DFT results

- NbW (Cmmm): vdW-DF3-opt2 (remark: doubtful) energy relative to the Fd-3m order 13.14 meV/atom
- TiW intermetallic (P42/mmc): DFT (LDA) (remark: doubtful: it includes the strain energy of another functional's geometry) energy relative to the Fd-3m order 5.813 meV/atom